{"compound": "bare TiN(100)", "system": "surface N atom (bonded to 5 Ti, and to Ta of the adsorbate; 0.2 Å above the adsorbate-free surface's top heavy atom) beside intact adsorbed Ta(NMe2)5, coverage 0.86 per nm²", "method": "RPBE ΔSCF on r2SCAN+rVV10 geometries", "remark": "its lab check passed, but had no case like this", "E_B(N 1s) (E_F = 0, calibrated to one experimental line) [eV]": 397.59, "N 1s chemical shift referenced to the substrate's own N 1s line [eV]": 0.38}
{"compound": "clean Mo(110)", "system": "N atom (in C6H16NSi; bonded to 2 C and Si) of reacted SiH3(NiPr2) (split into C6H16NSi (on Mo) and H (on Mo)), adsorbate coverage of 0.89 per nm²", "method": "r2SCAN ΔSCF on r2SCAN+rVV10 geometries", "remark": "its lab check passed, but had no case like this; other products may be lower", "E_B(N 1s) (E_F = 0, calibrated to one experimental line) [eV]": 397.94}
{"compound": "hydroxylated (1̄11) face of monoclinic-phase HfO₂ bearing 2.3 terminal and 2.3 bridging OH groups per square nanometer", "system": "N atom (in C10H24MoN3; bonded to C and Mo, and to Hf of the surface) of the adsorbed product of the step O-H* + Mo(NtBu)2(NMe2)2 → O-Mo(NtBu)2(NMe2)* + HNMe2, adsorbate coverage of 0.76 per nm²", "method": "r2SCAN ΔSCF on r2SCAN+rVV10 geometries", "remark": "its lab check passed, but had no case like this; the product may have lower forms", "N 1s core-electron binding energy (CEBE) from the adsorbate-free substrate's vacuum level on a scale anchored to one measured line [eV]": 401.91}
{"compound": "α-cristobalite SiO2(101) with 4.9 single silanols per nm²", "system": "N atom (in a molecule with no bond to the surface; bonded to 2 N; accepting 2 H bonds from O) of intact adsorbed benzotriazole, coverage 0.61 per nm²", "method": "HSE06 ΔSCF on r2SCAN+rVV10 geometries", "remark": "its lab check passed, but had no case like this", "N 1s core-electron binding energy (CEBE) from the adsorbate-free substrate's vacuum level on a scale anchored to one measured line [eV]": 406.46}
{"compound": "CoSi₂(111) (bare, Si-Co-Si termination)", "system": "N atom (bonded to 3 Si, and to Si of the surface) of intact adsorbed trisilylamine, adsorbate coverage of 0.91 per nm²", "method": "RPBE ΔSCF on r2SCAN+rVV10 geometries", "remark": "its lab check passed, but had no case like this; at best metastable, as a reacted form is lower", "E_B(N 1s) (E_F = 0, calibrated to one experimental line) [eV]": 398.62}
{"compound": "Si(100)-(2×1) with two Cl atoms per dimer, one at each end", "system": "N atom (in C2H6N; bonded to 2 C, and to Si of the surface; N-C 1.46 Å, N-surface Si 1.71 Å) of reacted Sn(NMe2)4 (split into C4H12Cl2N2Sn (with Cl2 from the slab, with no bond to the surface) and 2 × C2H6N (on Si)), adsorbate coverage of 0.85 per nm²", "method": "r2SCAN ΔSCF on r2SCAN+rVV10 geometries", "remark": "its lab check passed, but had no case like this; other products may be lower", "N 1s core-electron binding energy (CEBE) from the adsorbate-free substrate's vacuum level on a scale anchored to one measured line [eV]": 403.34}
{"compound": "orthorhombic Hf₀.₅Zr₀.₅O₂ slab between the (111) surfaces of two TiN electrodes", "system": "N atom (bonded to 6 Ti at 2.13 to 2.18 Å; 3.5 Å into the electrode from the electrode's outer plane that the polarization points towards) in a stack", "method": "LAK ΔSCF on r2SCAN geometries", "remark": "atoms' shifts narrowly missed their lab check; one small model of the interface; the stack's own moments are left out", "E_B(N 1s) relative to E_F, calibrated to one measured peak [eV]": 396.99, "XPS binding-energy shift of N 1s referenced to the average line in the electrode's interior [eV]": 0.00}
{"compound": "Ru(0001) surface with a monolayer of hydrogen adsorbed at fcc hollow sites", "system": "N atom (in C6H19N2Si, which has no bond to the surface; bonded to H, 2 C and Si) of reacted SiMe2(NMe2)2 (turned into C6H19N2Si (with H from the slab, with no bond to the surface)), adsorbate coverage of 0.99 per nm²", "method": "PBEsol ΔSCF on r2SCAN+rVV10 geometries", "remark": "its lab check passed, but had no case like this; other products may be lower; the hole is probably overscreened in this small cell; a charge-transfer final state, so the main line may lie higher", "E_B(N 1s) (E_F = 0, calibrated to one experimental line) [eV]": 401.81}
{"compound": "clean AlN(101̄0)", "system": "N atom (in C4H12NSi; bonded to 2 C and Si, and to Al of the surface) of reacted SiMe2(NMe2)2 (split into C4H12NSi (on Al and N) and C2H6N (on Al)), adsorbate coverage of 1.08 per nm²", "method": "PBEsol ΔSCF on r2SCAN+rVV10 geometries", "remark": "its lab check passed, but had no case like this; other products may be lower", "N 1s core-electron binding energy (CEBE) from the adsorbate-free substrate's vacuum level on a scale anchored to one measured line [eV]": 404.70, "N 1s chemical shift referenced to the substrate's own N 1s line [eV]": 3.34}
{"compound": "Al₂O₃(0001) (α phase, clean surface)", "system": "N atom (in C9H24HfN3; bonded to 2 C and Hf) of the adsorbed product of the step Hf(NEtMe)4 → Hf(NEtMe)3* + NEtMe*, adsorbate coverage of 0.73 per nm²", "method": "PBEsol ΔSCF on r2SCAN+rVV10 geometries", "remark": "its lab check passed, but had no case like this; the product may have lower forms", "N 1s core-electron binding energy (CEBE) from the adsorbate-free substrate's vacuum level on a scale anchored to one measured line [eV]": 402.81}
{"compound": "ZrO₂(1̄11) (monoclinic, clean surface)", "system": "N atom (in C6H18HfN3; bonded to 2 C and Hf) of the adsorbed product of the step Hf(NMe2)4 → Hf(NMe2)3* + NMe2*, adsorbate coverage of 0.75 per nm²", "method": "HSE06 ΔSCF on r2SCAN+rVV10 geometries", "remark": "its lab check passed, but had no case like this; the product may have lower forms", "N 1s core-electron binding energy (CEBE) from the adsorbate-free substrate's vacuum level on a scale anchored to one measured line [eV]": 402.77}
{"compound": "amorphous Si₃N₄ with areal densities of 4.3 × 10¹⁴ NH₂/cm² and 4.3 × 10¹⁴ NH/cm²", "system": "surface N atom (bonded to 2 H and Si, and to B of the adsorbate; 0.9 Å below the adsorbate-free surface's top heavy atom) beside intact adsorbed BF3, adsorbate coverage of 0.86 per nm²", "method": "r2SCAN ΔSCF on r2SCAN+rVV10 geometries", "remark": "its lab check passed, but had no case like this; one small patch, and a learned potential made the glass; the surface is metastable, as it has a lower form", "N 1s core-electron binding energy (CEBE) from the adsorbate-free substrate's vacuum level on a scale anchored to one measured line [eV]": 404.10, "N 1s chemical shift referenced to the substrate's own N 1s line [eV]": 3.08, "initial-state term of ΔE_B(N 1s) relative to the substrate line [eV]": 2.15, "N 1s XPS shift due to final-state effects, measured from the substrate's own peak [eV]": 0.93}
{"compound": "clean W(110)", "system": "N atom (in C8H23N4Ti; bonded to 2 C and Ti, and to W of the surface; one of 3 alike) of reacted Ti(NMe2)4 (split into C8H23N4Ti (on W) and H (on W)), adsorbate coverage of 0.88 per nm²", "method": "PBEsol ΔSCF on r2SCAN+rVV10 geometries", "remark": "its lab check passed, but had no case like this; other products may be lower", "E_B(N 1s) (E_F = 0, calibrated to one experimental line) [eV]": 399.00}
{"compound": "clean Rh(111)", "system": "N atom (bonded to 2 C and Hf, and to Rh of the surface; one of 3 alike) of intact adsorbed Hf(NMe2)4, adsorbate coverage of 1.01 per nm²", "method": "r2SCAN ΔSCF on r2SCAN+rVV10 geometries", "remark": "its lab check passed, but had no case like this", "E_B(N 1s) (E_F = 0, calibrated to one experimental line) [eV]": 398.55}
{"compound": "gaseous nitrosyl fluoride (FNO)", "system": "N atom (bonded to O and F), free molecule", "method": "HSE06 ΔSCF on r2SCAN+rVV10 geometries", "N 1s core-electron binding energy (CEBE) relative to vacuum after calibration to a single measured line [eV]": 413.48, "N 1s XPS peak shift in binding energy, referenced to N with 3 bonded H neighbours in NH₃ vapour [eV]": 7.96}
{"compound": "bare RuAl(110)", "system": "N atom (in C6H18N3Si; bonded to 2 C and Si; N-C 1.42 to 1.46 Å, N-Si 1.81 Å) of reacted SiH(NMe2)3 (split into C6H18N3Si (on Ru) and H (on Ru)), coverage 1.00 per nm²", "method": "r2SCAN ΔSCF on r2SCAN+rVV10 geometries", "remark": "its lab check passed, but had no case like this; other products may be lower", "E_B(N 1s) (E_F = 0, calibrated to one experimental line) [eV]": 398.13}
{"compound": "monoclinic HfO₂(010) sandwiched between TiN(001) electrodes", "system": "added N atom (bonded to 1 Ti at 2.09 Å and 4 Hf at 2.18 to 2.38 Å; 2.1 Å into the monoclinic HfO2(010) from the electrode's outer plane) at interstitial N (2.1 Å into the monoclinic HfO2(010) from the electrode's outer plane) in a stack", "method": "PBEsol ΔSCF on r2SCAN geometries", "remark": "atoms' shifts narrowly missed their lab check; one small model of the interface; the stack has a lower, rebuilt form; includes a wider rearrangement of the stack; atoms move off their sites", "E_B(N 1s) relative to E_F, calibrated to one measured peak [eV]": 396.80, "ΔE_B(N 1s) relative to the electrode-interior average without the defect [eV]": -0.46, "initial-state component of the N 1s binding-energy shift, referenced to the average peak position inside the electrode in the defect-free structure [eV]": -0.79, "total minus initial-state N 1s core-level shift, both measured from the mean line inside the electrode in the defect-free model [eV]": 0.33}
{"compound": "(001) germanium with a nitrided GeO₂ dielectric", "system": "N atom (bonded to 1 H at 1.01 Å and 2 Ge at 1.79 to 1.80 Å; 2.4 Å into the amorphous GeO2 from the interface) in a stack", "method": "HSE06 ΔSCF", "remark": "atoms' shifts narrowly missed their lab check; one small model of the interface", "N 1s core-level binding energy referenced to the Ge VBM, calibrated against one measured line [eV]": 397.86}
{"compound": "clean NiAl(110)", "system": "N atom (in N2; bonded to N, and to Ni of the surface) of reacted N2O (split into N2 (on Ni) and O (on Al and Ni)), adsorbate coverage of 1.08 per nm²", "method": "RPBE ΔSCF on r2SCAN+rVV10 geometries", "remark": "its lab check passed, but had no case like this; other products may be lower", "E_B(N 1s) (E_F = 0, calibrated to one experimental line) [eV]": 400.45}
{"compound": "bare (100)-oriented germanium surface with asymmetric dimers in a primitive (2×2) pattern", "system": "N atom (in H8NSi3; bonded to 3 Si) of reacted trisilylamine (split into H8NSi3 (on Ge) and H (on Ge)), adsorbate coverage of 0.78 per nm²", "method": "HSE06 ΔSCF on r2SCAN+rVV10 geometries", "remark": "its lab check passed, but had no case like this; other products may be lower", "N 1s core-electron binding energy (CEBE) from the adsorbate-free substrate's vacuum level on a scale anchored to one measured line [eV]": 402.99}
{"compound": "gaseous tetrakis(dimethylamino)silane (Si(NMe2)4)", "system": "N atom (bonded to 2 C and Si; one of 4 alike), free molecule", "method": "PBEsol ΔSCF on r2SCAN+rVV10 geometries", "N 1s core-electron binding energy (CEBE) relative to vacuum after calibration to a single measured line [eV]": 403.72, "N 1s XPS peak shift in binding energy, referenced to N with 3 bonded H neighbours in NH₃ vapour [eV]": -1.80}
{"compound": "bare C54-TiSi2(001)", "system": "N atom (in C12H29N3Ta; bonded to C and Ta) of reacted Ta(NtBu)(NEt2)3 (split into C12H29N3Ta (on Si and Ti) and C4H10N (on Si and Ti)), coverage 0.64 per nm²", "method": "r2SCAN ΔSCF on r2SCAN+rVV10 geometries", "remark": "its lab check passed, but had no case like this; the thin slab distorts; the surface is metastable, as it has a lower form; other products may be lower", "E_B(N 1s) (E_F = 0, calibrated to one experimental line) [eV]": 396.55}